First-principles data

Compound, Symmetry, Functional, Result
rhombohedral LaPdAuIn, R3m, r²SCAN, quadrupole coupling size (Pd) 197 MHz; highest NQR line (Pd) 59.0 MHz; field gradient Vzz (In) 17.2 ×10²¹ V/m²; field gradient's asymmetry (In) 0.00; quadrupole coupling size (In) 321 MHz; highest NQR line (In) 53.6 MHz
Sc2ZrTiO, P4/mmm, r²SCAN, quadrupole coupling size (Zr) 9.18 MHz; highest NQR line (Zr) 2.75 MHz; field gradient Vzz (Ti) -0.33 ×10²¹ V/m²; field gradient's asymmetry (Ti) 0.00; quadrupole coupling size (Ti) 1.97 MHz; highest NQR line (Ti) 0.421 MHz
monoclinic Ba2Sr(BO3)2, C2/m, r²SCAN, quadrupole coupling size (Sr) 47.3 MHz; highest NQR line (Sr) 7.76 MHz; field gradient Vzz (B) 2.66 ×10²¹ V/m²; field gradient's asymmetry (B) 0.08; quadrupole coupling size (B) 2.61 MHz; highest NQR line (B) 1.31 MHz
BaZrF6, R-3m, r²SCAN, quadrupole coupling size (Zr) 28.0 MHz; highest NQR line (Zr) 8.40 MHz; field gradient Vzz (F) -2.73 ×10²¹ V/m²; field gradient's asymmetry (F) 0.64
Ca2LaRuC4, C2/m, r²SCAN, quadrupole coupling size (La) 126 MHz; highest NQR line (La) 26.0 MHz; field gradient Vzz (Ru) -22.8 ×10²¹ V/m²; field gradient's asymmetry (Ru) 0.11; quadrupole coupling size (Ru) 254 MHz; highest NQR line (Ru) 76.0 MHz
hexagonal Gd3Mg3CuIn2, P-62m, r²SCAN, quadrupole coupling size (Mg) 0.556 MHz; highest NQR line (Mg) 0.162 MHz; field gradient Vzz (Cu) -0.35 ×10²¹ V/m²; field gradient's asymmetry (Cu) 0.60; quadrupole coupling size (Cu) 1.89 MHz; highest NQR line (Cu) 1.00 MHz
orthorhombic LaAg4Ga2, Cmmm, r²SCAN, quadrupole coupling size (Ga) 8.24 MHz; highest NQR line (Ga) 4.13 MHz
rhombohedral KOCN, R3m, r²SCAN, quadrupole coupling size (N) 0.614 MHz; highest NQR line (N) 0.461 MHz
orthorhombic SrZnO2, Pnma, r²SCAN, quadrupole coupling size (Zn) 12.9 MHz; highest NQR line (Zn) 3.87 MHz
orthorhombic C8H9ClO2, Pnma, r2SCAN+rVV10, quadrupole coupling size (Cl) 68.2 MHz; highest NQR line (Cl) 34.1 MHz
orthorhombic HfNF, Pmmn, r2SCAN+rVV10, quadrupole coupling size (N) 0.261 MHz; highest NQR line (N) 0.239 MHz; field gradient Vzz (F) 3.37 ×10²¹ V/m²; field gradient's asymmetry (F) 0.64
monoclinic NaLaSn2Se4, P2/m, r2SCAN+rVV10, quadrupole coupling size (La) 23.1 MHz; highest NQR line (La) 4.91 MHz
monoclinic BaCuInP2, C2/m, r²SCAN, quadrupole coupling size (Cu) 12.3 MHz; highest NQR line (Cu) 6.14 MHz; field gradient Vzz (In) 7.38 ×10²¹ V/m²; field gradient's asymmetry (In) 0.29; quadrupole coupling size (In) 138 MHz; highest NQR line (In) 22.8 MHz
tetragonal Au5InSb, P4/mmm, r²SCAN, quadrupole coupling size (Sb) 118 MHz; highest NQR line (Sb) 35.3 MHz
monoclinic K2MgPd2O6, C2/m, r²SCAN, quadrupole coupling size (Mg) 6.05 MHz; highest NQR line (Mg) 1.81 MHz
Ca2MgPd4Sn3, P-4m2, r²SCAN, quadrupole coupling size (Mg) 2.98 MHz; highest NQR line (Mg) 0.895 MHz
rhombohedral CsK2Ag3P2, R-3m, r2SCAN+rVV10, quadrupole coupling size (K) 0.525 MHz; highest NQR line (K) 0.262 MHz; field gradient Vzz (Ag) -21.1 ×10²¹ V/m²; field gradient's asymmetry (Ag) 0.06; field gradient Vzz (P) 1.04 ×10²¹ V/m²; field gradient's asymmetry (P) 0.00
BaCaTaN3, Cmcm, r²SCAN, quadrupole coupling size (Ca) 1.95 MHz; highest NQR line (Ca) 0.373 MHz; field gradient Vzz (Ta) 16.9 ×10²¹ V/m²; field gradient's asymmetry (Ta) 0.11; quadrupole coupling size (Ta) 1297 MHz; highest NQR line (Ta) 278 MHz
monoclinic Rb2OsO2F4, C2/m, r²SCAN, quadrupole coupling size (O) 4.69 MHz; highest NQR line (O) 1.41 MHz; field gradient Vzz (F) 16.1 ×10²¹ V/m²; field gradient's asymmetry (F) 0.19
orthorhombic Sc4InS2, Cmcm, r²SCAN, quadrupole coupling size (S) 1.57 MHz; highest NQR line (S) 0.855 MHz
CsOsO4, I41/a, r²SCAN, quadrupole coupling size (O) 4.13 MHz; highest NQR line (O) 1.11 MHz
Zr3RhPd2Al3, P-62m, r²SCAN, quadrupole coupling size (Al) 0.364 MHz; highest NQR line (Al) 0.099 MHz
orthorhombic Sr2MgN2, Ibam, r²SCAN, quadrupole coupling size (Mg) 5.83 MHz; highest NQR line (Mg) 1.60 MHz; field gradient Vzz (N) -1.94 ×10²¹ V/m²; field gradient's asymmetry (N) 0.28; quadrupole coupling size (N) 0.961 MHz; highest NQR line (N) 0.789 MHz
monoclinic La4BiAsSe2, P2/m, r2SCAN+rVV10, quadrupole coupling size (As) 8.14 MHz; highest NQR line (As) 4.07 MHz